zincblende GeSi, Mn on the Ge site (Mn$_{Ge}$) by HSE06 -> distance between Mn and its nearest neighbor Si in the 0 charge state 2.43 Å, off-center distance of the Mn dopant, charge state 0 0.02 Å, distance between Mn and its nearest neighbor Si in the -1 charge state 2.41 Å, off-center distance of the Mn dopant, charge state -1 0.05 Å, distance between Mn and its nearest neighbor Si in the -2 charge state 2.38 Å, off-center distance of the Mn dopant, charge state -2 0.13 Å